{"compound": "tin telluride Sn5Te6", "space_group": "R-3m", "system": "(0001) surface, Te-terminated, with Sn beneath", "method": "r²SCAN+rVV10", "surface energy [J/m2]": 0.17}